ilmenite-type magnesium titanate by PBE0 -> electronic contribution to the dielectric constant 4.09, lowest zone-centre optical mode frequency 225 cm^-1, highest Γ-point phonon frequency including LO–TO splitting 832 cm^-1
(11-1)-oriented Ba3LaO4 surface (space group C2/m) by r²SCAN -> workfunction 2.27 eV
wurtzite cadmium sulfide (space group P63mc), temperature: 300 by r²SCAN+rVV10 -> lattice thermal conductivity along the most conductive direction at 300 K (BTE, r2SCAN) 10.77 W m-1 K-1, isotopically pure average lattice thermal conductivity at 300 K (r2SCAN, BTE) 10.78 W m-1 K-1, 4-phonon to total scattering rate ratio for heat-carrying modes (phonon BTE, r2SCAN, 300 K) 39.3 %, phonon mean-free-path at a normalised accumulated thermal conductivity of 0.5 at 300 K (Peierls–Boltzmann equation, r²SCAN) 87.0 nm, lattice thermal conductivity along the a axis at 300 K from the Boltzmann transport equation with r2SCAN 10.12 W m-1 K-1, BTE-calculated b-direction phonon thermal conductivity κph at 300 K in r2SCAN 10.12 W m-1 K-1; vs experiment: thermal conductivity = 14 W/(m K) (greenockite, in the basal plane)
Bi2FeGaO6 (space group R3) by r²SCAN+U (remark: with spin-orbit coupling) -> energy above the convex hull of competing phases 44 meV/atom
promethium nitride (PmN) (space group Fm-3m) by r²SCAN -> formation energy -1.67 eV/atom
potassium metaarsenate (KAsO3) (space group P-1), (010) slab by r²SCAN -> surface energy per unit area 0.22 J m⁻²
AgCuCdSiSe4 (space group I-4), temperature: 300 by r²SCAN -> lattice thermal conductivity along the most conductive direction at 300 K (BTE, r2SCAN) 1.13 W m-1 K-1, isotopically pure average lattice thermal conductivity at 300 K (r2SCAN, BTE) 1.13 W m-1 K-1, 4-phonon to total scattering rate ratio for heat-carrying modes (phonon BTE, r2SCAN, 300 K) 28.3 %, phonon mean-free-path at a normalised accumulated thermal conductivity of 0.5 at 300 K (Peierls–Boltzmann equation, r²SCAN) 38.3 nm, lattice thermal conductivity along the a axis at 300 K from the Boltzmann transport equation with r2SCAN 1.13 W m-1 K-1, BTE-calculated b-direction phonon thermal conductivity κph at 300 K in r2SCAN 1.13 W m-1 K-1
hydrazine bisborane (H10B2N2) (space group Pc) by r²SCAN -> volume per atom 7.5 A^3/atom